Computed values

| Compound | System | Theory | Remark | Result |
|---|---|---|---|---|
| W_Si at the (112)[1-10] symmetric tilt grain boundary in C11b MoSi2 | substituting for Si on the boundary plane, one solute atom per 0.82 nm² | r2SCAN | not checked against measurements; the solute relaxes over 1 Å off that site | segregation energy relative to a substitutional site in bulk MoSi2 (negative = favorable segregation) -2.52 eV |
| the second transition state in the aqueous cleavage of the In-P bond of In(OH)2(H2O)-PH2 (a cluster model of InP) by OH⁻ | 3 further explicit waters, etchant at 1 mol/L, hydrolysis; at this point: H transfer | B3LYP-D4/C-PCM | - | length of the In–P bond to the leaving group 4.114 angstrom; imaginary frequency magnitude 1148 1/cm |
| aminated (001) surface of monoclinic HfO2, with 3.8 bridging NH2 and 3.8 bridging OH per nm² | etch step *Hf + *NH2 + HF(g) + HF(g) → *Hf-F + HF(g) + NH3(g) (HF turning NH2 into NH3, with a second HF as the proton's relay), 1.06 nm² cell | r2SCAN+rVV10 | the surface is metastable, as it has a lower form | product-state length of the new Hf-F bond 1.98 angstrom |
| Mo–Ir pair (neutral atoms, isolated) | lowest electronic state found, relative to the separate atoms | scalar-relativistic PBE0 | not checked against measurements | interaction energy ΔE_int at 0.8 Å 662.9 eV; interaction energy ΔE_int at 0.9 Å 391.6 eV; interaction energy ΔE_int at 1 Å 233.9 eV |